First-principles data

transition-state theory on HSE06-D3(BJ)//r2SCAN+rVV10 gives the etch step (*O)3Si(OH) + HF(g) + H2O(g) → (*O)2SiF(OH) + *OH + H2O(g) (HF breaking the Si-O back bond, with H2O as the proton's relay) on α-cristobalite SiO$_{2}$(101) with 4.9 Q3 silanols per nm² (surface area of 1.63 nm² per cell) (remark: r2SCAN+rVV10 missed its lab check on barriers; the products lie above the transition state) a log10 of the first-order rate constant in s⁻¹ for reaction of the adsorbed reactant at 25 °C of -9.1, a log10 of the first-order rate constant in s⁻¹ for reaction of the adsorbed reactant at 250 °C of -0.3 and a log10 of the first-order rate constant in s⁻¹ for reaction of the adsorbed reactant at 600 °C of 4.3.
transition-state theory on HSE06-D3(BJ)//r2SCAN+rVV10 predicts that the etch step (*Si)3SiF + HF(g) + HF(g) → (*Si)2SiF2 + *SiH + HF(g) (HF breaking the Si-Si back bond, with a second HF as the proton's relay) on H-terminated Si(111) with one H per top-layer Si atom (surface area of 1.15 nm² per cell) (remark: r2SCAN+rVV10 missed its lab check on barriers) has a log10 of the first-order rate constant in s⁻¹ for reaction of the adsorbed reactant at 25 °C of -21.5, a log10 of the first-order rate constant in s⁻¹ for reaction of the adsorbed reactant at 250 °C of -6.9 and a log10 of the first-order rate constant in s⁻¹ for reaction of the adsorbed reactant at 600 °C of 0.8.
transition-state theory on HSE06-D3(BJ)//r2SCAN+rVV10 gives the reaction SiHCl3(g) + H* → SiHCl2* + HCl(g) (exchange with a surface group; the two bonds swap partners) at a surface Ge atom next to Si on hydrogen-covered silicon (001) 2×1 surface (A = 2.36 nm² per surface cell) (remark: not checked against measurements) a log₁₀ of the first-order rate constant for reaction from the adsorbed state, in s⁻¹, at 800 °C of 4.8 and a log₁₀ of the first-order rate constant for reaction from the adsorbed state, in s⁻¹, at 1000 °C of 6.1.